Calculated properties

1. bare Cu(111), reaction [C4H10O3P]* + Ru(tmm)(CO)3 → [C4H10O3P]Ru(tmm)(CO)2* + CO (Ru(tmm)(CO)3 = tricarbonyl(trimethylenemethane)ruthenium) at a full inhibitor layer of butylphosphonic acid (bound by BuPO3H2 → PC4H10O3* + ½ H2; 5.4 per nm²), 1.48 nm² cell: optB88-vdW//r2SCAN+rVV10 (remark: not checked against measurements; from a constrained structure, not a true saddle) transition-state energy (relative to the separated reactants) 5.08 eV, activation barrier (from the adsorbed state) 5.58 eV
2. bare Ru(0001), reaction [C4H9S]* + TiCl4 → Cl* + [C4H9S]TiCl3 at a full inhibitor layer of butanethiol (bound by BuSH → C4H9S* + ½ H2; 5.7 per nm²), less one molecule per cell,, 1.57 nm² cell: r2SCAN+rVV10 (remark: not checked against measurements; from a constrained structure, not a true saddle; the products lie above the transition state; the top may be a constrained point on the way into the layer) transition-state energy (relative to the separated reactants) -0.33 eV
3. hydroxylated m-ZrO2(-111) slab carrying 4.5 bridging OH per nm², reaction HfCp(OMe)3 → Hf(C5H5)(OMe)2* + OMe* (with one of the surface's OH pulled off it and onto the Hf; HfCp(OMe)3 = (cyclopentadienyl)trimethoxohafnium), 1.33 nm² supercell: r2SCAN+rVV10 (remark: this method missed its lab check on barriers) transition-state energy (relative to the separated reactants) -2.36 eV
4. bare W(110), reaction Hf(NEtMe)4 → Hf(NEtMe)3* + NEtMe* (Hf(NEtMe)4 = tetrakis(ethylmethylamido)hafnium) at a full inhibitor layer of butanal (bound by butanal → C4H7O* + ½ H2; 4.0 per nm²), 1.48 nm² cell: optB88-vdW//r2SCAN+rVV10 (remark: not checked against measurements; from a constrained structure, not a true saddle; the inhibitors move aside, over an unknown barrier) transition-state energy (relative to the separated reactants) 3.34 eV, activation barrier (from the adsorbed state) 4.27 eV, shift of the transition-state energy by the inhibitor (inhibited less uninhibited surface, each at its best site) 6.03 eV
5. a-Si3N4 with an areal density of 4.3 per nm² for NH2 and 4.3 per nm² for NH, reaction [C2H2N3]* + HfCp(NMe2)3 → NMe2* + [C2H2N3]Hf(C5H5)(NMe2)2 (HfCp(NMe2)3 = (cyclopentadienyl)tris(dimethylamido)hafnium) at a full inhibitor layer of 1,2,4-triazole (bound by triazole + NH2* → C2H2N3* + NH3; 3.4 per nm²), 1.16 nm² supercell: optB88-vdW//r2SCAN+rVV10 (remark: not checked against measurements; from a constrained structure, not a true saddle; its edge-sharing tetrahedra may be unusually reactive; one patch of a glass that a learned potential made; the slab has a lower form) transition-state energy (relative to the separated reactants) 0.12 eV, activation barrier (from the adsorbed state) 1.18 eV
6. wurtzite CoO(0001) with 5.7 bridging OH per nm² (a model of cobalt's native oxide), reaction [C5H7O2]* + MoCl5 → Cl* + [C5H7O2]MoCl4* at a full inhibitor layer of acetylacetone (enol) (bound by Hacac + OH* → C5H7O2* + H2O; 2.8 per nm²), 1.40 nm² cell: rev-vdW-DF2//r2SCAN+rVV10 (remark: not checked against measurements; from a constrained structure, not a true saddle; its electronic state is in doubt; this method nearly closes the oxide's gap) transition-state energy (relative to the separated reactants) -0.52 eV, activation barrier (from the adsorbed state) 2.52 eV
7. a-Al2O3 (7.2 OH/nm²), reaction O-H* + Ru(tmm)(CO)3 → O-Ru(CO)3(tmm·H)* (Ru(tmm)(CO)3 = tricarbonyl(trimethylenemethane)ruthenium) at a full inhibitor layer of bis(dimethylamino)dimethylsilane (bound by SiMe2(NMe2)2 + H* → SiC4H12N* + C2H7N; 1.8 per nm²), 1.11 nm² supercell: r2SCAN+rVV10 (remark: not checked against measurements; an unconfirmed saddle; one patch of a glass that a learned potential made; the slab has a lower form) transition-state energy (relative to the separated reactants) 0.97 eV, activation barrier (from the adsorbed state) 1.52 eV, shift of the transition-state energy by the inhibitor (inhibited less uninhibited surface, each at its best site) 0.50 eV
8. model native oxide of W: a-WO3, 4.1 OH nm⁻², reaction O-[C5H13O2Si]* + Hf(NMe2)4 → O-Hf(NMe2)3* + [C5H13O2Si]NMe2 (Hf(NMe2)4 = tetrakis(dimethylamido)hafnium) at a full inhibitor layer of trimethoxy(propyl)silane (bound by Si(nPr)(OMe)3 + H* → SiC5H13O2* + CH4O; 2.0 per nm²), less one molecule per cell,, 1.46 nm² supercell: r2SCAN+rVV10 (remark: not checked against measurements; from a constrained structure, not a true saddle; one patch of a glass that a learned potential made) transition-state energy (relative to the separated reactants) 0.17 eV, activation barrier (from the adsorbed state) 1.25 eV
9. hydrogenated amorphous silicon nitride (SiN:H) with 20% H (modelled as Si44N62H26), reaction Si-H + H2S → Si-SH + H2 of one molecule with one Si-H bond, at one 1.48 Å bond picked for a low product, with the attacked Si bonded to 1 H and 3 N, and the leaving H to 1 Si: r2SCAN+rVV10 (remark: barely checked against measurements; the glass is a bond-switching model; probably about 0.2 eV too low, to judge by coupled cluster on molecules) transition-state energy (relative to the free gas and the empty glass) 1.31 eV, activation barrier (from the molecule's lowest state beside the bond) 2.00 eV
10. TiN(111) with a full monolayer of O at the next-layer N lattice sites and 1/3 ML H bonded to O, reaction O-H* + MoO2Br2 → O-MoO2Br* + HBr, 0.93 nm² supercell: rev-vdW-DF2//r2SCAN+rVV10 (remark: r2SCAN+rVV10 missed its lab check on barriers; the path was followed in a higher electronic state) transition-state energy (relative to the separated reactants) -0.08 eV
11. amorphous SiC:H dielectric whose H atomic fraction is 42% (represented by Si40C44H60), reaction Si-Si + H2 → Si-H + H-Si of one molecule with one Si-Si bond, local geometry of one site picked for a low-lying saddle point: 2.4 Å bond from the attacked Si (bound to 3 C, 1 Si) to the leaving Si (bound to 3 C, 1 Si, angles to the bond 96°, 101° and 118°): rev-vdW-DF2 on r2SCAN+rVV10 geometries (remark: barely checked against measurements; the glass is a bond-switching model; other bonds change too; probably about 0.2 eV too low, to judge by coupled cluster on molecules; the highest of 2 saddles) transition-state energy (relative to the free gas and the empty glass) 1.99 eV, activation barrier (from the molecule's lowest state beside the bond) 2.11 eV
12. SrTiO3 glass, reaction Sr-O + H2O → Sr-OH + H-O of one molecule with one Sr-O bond, at one typical 2.59 Å bond of the attacked SrO7 unit, leaving-group O attached to 1 Ti and 3 Sr, its other bonds at 106°, 110° and 118° to this one: r2SCAN on r2SCAN+rVV10 geometries (remark: barely checked against measurements; a learned potential made the glass; other bonds change too; probably about 0.2 eV too low, to judge by coupled cluster on molecules; the search is unsure in glasses with a metal; the attacked bond doesn't fully break) transition-state energy (relative to the free gas and the empty glass) 0.33 eV, activation barrier (from the molecule's lowest state beside the bond) 0.35 eV
13. amorphous SiOCN (hydrogen content 11 at.%, cell composition Si40O40N18C10H14), reaction Si-C + NH3 → Si-NH2 + H-C of one molecule with one Si-C bond, single representative site, bond length 1.88 Å, nearest neighbors 2 O, 1 N and 1 C for the attacked Si and 2 H and 2 Si for the leaving C, whose other bonds lie at 106°, 106° and 129° to the breaking bond: r2SCAN+rVV10 (remark: barely checked against measurements; the glass is a bond-switching model; probably about 0.2 eV too low, to judge by coupled cluster on molecules) transition-state energy (relative to the free gas and the empty glass) 2.11 eV, activation barrier (from the molecule's lowest state beside the bond) 2.16 eV
14. amorphous SiO2 with 4.1 OH per nm², reaction O-[C3H9Si]* + Ru(EtCp)2 → O-Ru(EtCp)* + [C3H9Si]EtCp (Ru(EtCp)2 = bis(ethylcyclopentadienyl)ruthenium) at a full inhibitor layer of (diethylamino)trimethylsilane (bound by SiMe3(NEt2) + H* → SiC3H9* + C4H11N; 2.8 per nm²), 1.45 nm² cell: r2SCAN+rVV10 (remark: not checked against measurements; a structure isn't fully relaxed; from a constrained structure, not a true saddle; one patch of a glass that a learned potential made; the slab has a lower form) transition-state energy (relative to the separated reactants) 2.21 eV, activation barrier (from the adsorbed state) 2.83 eV
15. a-HfO2 (6.7 OH/nm²), reaction O-H* + HfCp2Cl2 → O-Hf(C5H5)Cl2* + CpH (HfCp2Cl2 = dichlorobis(cyclopentadienyl)hafnium) at a full inhibitor layer of aniline (bound by aniline + OH* → C6H6N* + H2O; 4.2 per nm²), 1.19 nm² supercell: optB88-vdW//r2SCAN+rVV10 (remark: not checked against measurements; from a constrained structure, not a true saddle; one patch of a glass that a learned potential made) transition-state energy (relative to the separated reactants) 4.72 eV, activation barrier (from the adsorbed state) 5.62 eV, shift of the transition-state energy by the inhibitor (inhibited less uninhibited surface, each at its best site) 5.45 eV
16. hydrogenated amorphous silicon carbonitride (a-SiCN:H, 39 at.% H, Si36N22C28H54 cell), reaction Si-CH3 + NH3 → Si-NH2 + CH4 of one molecule with one Si-CH3 bond, attack on Si bonded to 2 N and 2 C, cleaving one typical 1.87 Å bond to C that carries 3 H and 1 Si, at 110°, 111° and 113° to that bond: r2SCAN+rVV10 (remark: barely checked against measurements; the glass is a bond-switching model; probably about 0.2 eV too low, to judge by coupled cluster on molecules) transition-state energy (relative to the free gas and the empty glass) 2.03 eV, activation barrier (from the molecule's lowest state beside the bond) 1.77 eV
17. amorphous Zn2SiO4, reaction Si-O + H2O → Si-OH + H-O of one molecule with one Si-O bond, mean over 3 typical bonds: r2SCAN+rVV10 (remark: barely checked against measurements; a learned potential made the glass; probably about 0.2 eV too low, to judge by coupled cluster on molecules; the search is unsure in glasses with a metal; at some sites the attacked bond doesn't fully break; at some sites it includes a lasting rearrangement of the glass) transition-state energy (relative to the free gas and the empty glass) 1.19 eV
18. hydrogenated amorphous silicon carbonitride (a-SiCN:H, 21 at.% H, Si46N32C26H28 cell), reaction Si-C + NH3 → Si-NH2 + H-C of one molecule with one Si-C bond, attack on Si bonded to 2 N and 2 C, cleaving one typical 1.88 Å bond to C that carries 1 H and 3 Si, at 109°, 114° and 116° to that bond: r2SCAN+rVV10 (remark: barely checked against measurements; the glass is a bond-switching model; this glass's gap and easiest reactions may be those of defects; probably about 0.2 eV too low, to judge by coupled cluster on molecules) transition-state energy (relative to the free gas and the empty glass) 1.05 eV, activation barrier (from the molecule's lowest state beside the bond) 1.69 eV
19. a-TiO2 (4.1 OH/nm²), reaction [C2H5O]* + Ru(tmm)(CO)3 → [C2H5O]Ru(tmm)(CO)2* + CO (Ru(tmm)(CO)3 = tricarbonyl(trimethylenemethane)ruthenium) at a full inhibitor layer of ethanol (bound by EtOH + OH* → C2H5O* + H2O; 4.1 per nm²), less one molecule per cell,, 1.46 nm² supercell: r2SCAN+rVV10 (remark: not checked against measurements; an unconfirmed saddle; one patch of a glass that a learned potential made) transition-state energy (relative to the separated reactants) 1.06 eV, activation barrier (from the adsorbed state) 1.69 eV
20. bare Mo(110), reaction [S]* + Mo(CO)6 → [S]Mo(CO)5* + CO at a full inhibitor layer of hexanethiol (bound by HexSH → C6H13* + S* + ½ H2; 2.6 per nm²), 1.54 nm² cell: r2SCAN+rVV10 (remark: not checked against measurements; an unconfirmed saddle) transition-state energy (relative to the separated reactants) 0.42 eV, activation barrier (from the adsorbed state) 1.04 eV
21. Si(110), with one H on each top Si atom, reaction Si-H* + Si2H6 → Si-SiH2(SiH3)* + H2, 1.25 nm² cell: ωB97M-V//r2SCAN+rVV10 with a CCSD(T) cluster correction (remark: r2SCAN+rVV10 missed its lab check on barriers) transition-state energy (relative to the separated reactants) 2.62 eV
22. AlN(0001) surface terminated by NH2 on three quarters of the top Al and by NH3 on the remaining quarter, reaction N-H* + MoO2Cl2 → N-MoOCl2(OH)*, 1.00 nm² supercell: r2SCAN+rVV10 (remark: this method missed its lab check on barriers; a higher saddle may lie on the way; other bonds change too; the polar slab has an unscreened field) transition-state energy (relative to the separated reactants) -0.45 eV
23. a-Si:H supercell of composition H12Si108 (hydrogen atomic fraction 10%), reaction Si-Si + HF → Si-F + H-Si of one molecule with one Si-Si bond, at one reaction site screened for a low transition-state energy, with a 2.49 Å bond, first shell of attacked Si: 4 Si, of leaving Si: 4 Si at 82°, 111° and 132° from that bond: r2SCAN on r2SCAN+rVV10 geometries (remark: barely checked against measurements; a learned potential made the glass; other bonds change too; some cells of the glass have a lower form; probably about 0.2 eV too low, to judge by coupled cluster on molecules; the highest of 2 saddles) transition-state energy (relative to the free gas and the empty glass) 0.73 eV
24. ZrSiO4 glass, reaction Zr-O + H2O → Zr-OH + H-O of one molecule with one Zr-O bond, for one 2.07 Å Zr–O bond chosen for its low-energy transition state, attacked Zr coordinated by 5 O, leaving O by 3 Zr, Zr–O–Zr angles 99° and 155° to that bond: r2SCAN+rVV10 (remark: barely checked against measurements; a learned potential made the glass; other bonds change too; probably about 0.2 eV too low, to judge by coupled cluster on molecules; the search is unsure in glasses with a metal; the attacked bond doesn't fully break) transition-state energy (relative to the free gas and the empty glass) -0.98 eV, activation barrier (from the molecule's lowest state beside the bond) 0.43 eV
25. bare C54-TiSi2(001), reaction HfCl4 → HfCl4* (between the inhibitors) at a full inhibitor layer of (dimethylamino)trimethylsilane (bound by SiMe3(NMe2) → SiC3H9* + C2H6N*; 1.3 per nm²), 1.57 nm² cell: rev-vdW-DF2//r2SCAN+rVV10 (remark: not checked against measurements; the inhibitors move aside, over an unknown barrier; the slab has a lower form; the top may be a constrained point on the way into the layer) transition-state energy (relative to the separated reactants) -0.55 eV, activation barrier (from the adsorbed state) 0.01 eV
26. Hf2Si2O5N2 glass, reaction Hf-N + H2O → Hf-OH + H-N of one molecule with one Hf-N bond, for one 2.01 Å bond picked to give a low-energy transition state, where N bonded to 4 Hf (at 96°, 103° and 151° to the bond) is displaced from Hf bonded to 3 O and 2 N: PBE0-D3(BJ) on r2SCAN+rVV10 geometries (remark: barely checked against measurements; a learned potential made the glass; other bonds change too; probably about 0.2 eV too low, to judge by coupled cluster on molecules; the search is unsure in glasses with a metal; the attacked bond doesn't fully break) transition-state energy (relative to the free gas and the empty glass) -0.58 eV, activation barrier (from the molecule's lowest state beside the bond) 0.19 eV
27. amorphous Si4O5N2, reaction Si-N + HF → Si-F + H-N of one molecule with one Si-N bond, at one 1.71 Å bond picked as typical, with the attacked Si bonded to 1 O and 3 N, and the leaving N to 3 Si at angles of 113° and 119° to the bond: rev-vdW-DF2 on r2SCAN+rVV10 geometries (remark: barely checked against measurements; a learned potential made the glass; probably about 0.2 eV too low, to judge by coupled cluster on molecules; the attacked bond doesn't fully break) transition-state energy (relative to the free gas and the empty glass) 1.06 eV, activation barrier (from the molecule's lowest state beside the bond) 1.50 eV
28. Si2N2O glass, reaction Si-O + H2 → Si-H + H-O of one molecule with one Si-O bond, on average for 3 bonds taken as representative: rev-vdW-DF2 on r2SCAN+rVV10 geometries (remark: barely checked against measurements; a learned potential made the glass; probably about 0.2 eV too low, to judge by coupled cluster on molecules; at some sites the attacked bond doesn't fully break) transition-state energy (relative to the free gas and the empty glass) 2.91 eV, activation barrier (from the molecule's lowest state beside the bond) 2.71 eV